When an I atom (bonded to Si; one of 2 alike) of intact adsorbed SiI4 on clean (110) surface of RuAl (θ = 1.00 nm⁻²) is calculated with r2SCAN ΔSCF on r2SCAN+rVV10 geometries (remark: not checked against measurements; at best metastable, as a reacted form is lower), the ΔBE_initial(I 3d5/2) vs. I bonded to Si in SiI<sub>4</sub>(g), with Φ of the adsorbate-free surface added is -0.66 eV.